{"formula": "the aqueous cleavage of the Si-O bond of SiF3-OSiH3 (a cluster model of SiO2) by HF with HCl", "case": "3 further explicit waters, etchant at 1 mol/L, its parts already together, associative path", "xc": "ωB97M-V/SMD//B3LYP-D4", "remark": "this method missed its lab check", "ΔE‡_elec(gas) contribution to ΔG‡ (25 °C) [kJ/mol]": -4.3, "solvation contribution to the Gibbs free energy of activation (implicit solvent, 25 °C) [kJ/mol]": -28.4, "zero-point vibrational energy (ZPVE) contribution to the Gibbs energy of activation at 25 °C [kJ/mol]": 16.3, "thermal enthalpy part of the Gibbs energy barrier at 25 °C [kJ/mol]": -1.4, "entropy correction (-TΔS) to the Gibbs activation energy at 25 °C [kJ/mol]": 57.7}
{"formula": "aqueous reaction between the F⁻ anion and Si(OH)₃-CH₂CH₂SiH₃ (a cluster analogue of SiC or SiCO) that breaks the Si–C linkage", "case": "3 extra explicit H2O, [etchant] = 1 M, associative pathway", "xc": "ωB97M-V/SMD//B3LYP-D4", "remark": "this method missed its lab check", "ΔE‡_elec(gas) contribution to ΔG‡ (25 °C) [kJ/mol]": 8.9, "solvation contribution to the Gibbs free energy of activation (implicit solvent, 25 °C) [kJ/mol]": 90.2, "zero-point vibrational energy (ZPVE) contribution to the Gibbs energy of activation at 25 °C [kJ/mol]": 5.6, "thermal enthalpy part of the Gibbs energy barrier at 25 °C [kJ/mol]": -5.1, "entropy correction (-TΔS) to the Gibbs activation energy at 25 °C [kJ/mol]": 66.7}